Simulation summary

When Zn substituting for Al (site 3 of 5) in InGa2Al5P8 (space group Pm) (1 in 10) is calculated with DFT-PBEsol, the substitution energy E$_{sub}$ is 1.41 eV.

We ran DFT-HSE06 on Si replacing Nb in cubic perovskite BaNbO$_{3}$ (site fraction 1/7) and found that its substitution energy E$_{sub}$ is 1.72 eV.